- monoclinic zirconia, pair made of silicon incorporated on the zirconium sublattice and silicon incorporated on the zirconium sublattice, charge +1, spin 1/2, about C1 symmetry, nucleus: Zr with 7 O at 2.05 to 2.26 Å, 2.21 Å from the atom with the most spin: DD-PBE0 on HSE06 geometries (remark: the isotropic part is numerically unsure by about 3 MHz; the isotropic part lacks core polarization) isotropic ⁹¹Zr hyperfine coupling a 10.4 MHz